{"compound": "rutile GeO2", "space_group": "P42/mnm", "system": "neutral O vacancy, 24-atom cell, O-rich", "method": "GGA-PBEsol", "defect formation energy [eV]": 4.7}
{"compound": "Sn2GeSiO8", "space_group": "C2", "system": "neutral Ge interstitial, 24-atom cell, from the pure elements", "method": "SevenNet-l3i5 (machine-learned potential)", "defect formation energy [eV]": 0.9}